Computed values

With PBEsol on r2SCAN+rVV10 geometries, we obtain for FE Hf₀.₅Zr₀.₅O₂(111) (Pca2_1) between (111)-oriented rhodium plates with no voltage across them (6 cation planes thick, ordered alloy, fcc Rh strained to fit the film, abrupt single-domain model, polarization counted from cubic fluorite, with 1/2 O removed and 1/2 N added for each outermost cation at its top interface, polarized toward the top interface) (remark: not checked against measurements; includes any change in the interface's reconstruction) an energy change from the stoichiometric interface (relative to O2 and N2 at 0 K, uncorrected) of 2.13 eV per O replaced.

With RPBE on r2SCAN+rVV10 geometries, we obtain for a shorted capacitor of polar (Pca21) Hf0.5Zr0.5O2 (001) between Ti-ended TiN(111) electrodes (8 cation planes thick, ordered alloy, rock-salt TiN strained to fit the film, abrupt single-domain model, polarization counted from cubic fluorite, with 1/2 O removed and 1/2 N added for each outermost cation at its top interface, polarized toward the top interface) (remark: not checked against measurements; the film became distorted at an interface; the reference film became distorted at an interface; includes any change in the interface's reconstruction) an energy change from the stoichiometric interface (relative to O2 and N2 at 0 K, uncorrected) of 1.76 eV per O replaced.

Calculations on a shorted capacitor of polar (Pca21) Hf0.5Zr0.5O2 (001) between Ta-ended TaN(111) electrodes (8 cation planes thick, ordered alloy, rock-salt TaN strained to fit the film, abrupt single-domain model, polarization counted from cubic fluorite, with 1/2 O removed and 1/2 F added for each outermost cation at its top interface, polarized away from the top interface) with RPBE on r2SCAN+rVV10 geometries (remark: not checked against measurements; an electrode reconstructed in the reference capacitor; includes any change in the interface's reconstruction) yield an energy change from the stoichiometric interface (relative to O2 and F2 at 0 K, uncorrected) of 0.99 eV per O replaced.

Calculations on the RuO₂/o-Hf₀.₅Zr₀.₅O₂/RuO₂ stack in short circuit ((001)-oriented Pca2_1 film, O-terminated (100) electrodes) (8 cation planes thick, ordered alloy, rutile RuO2 strained to fit the film, abrupt single-domain model, polarization counted from cubic fluorite, with 1/2 O removed and 1/2 N added for each outermost cation at its top interface, polarized away from the top interface) with spin-polarized r2SCAN+rVV10 on geometries relaxed without spin (remark: not checked against measurements; an electrode reconstructed; an energy is sensitive to spin; the reference film became distorted at an interface; includes any change in the interface's reconstruction) yield an energy change from the stoichiometric interface (relative to O2 and N2 at 0 K, uncorrected) of 2.64 eV per O replaced.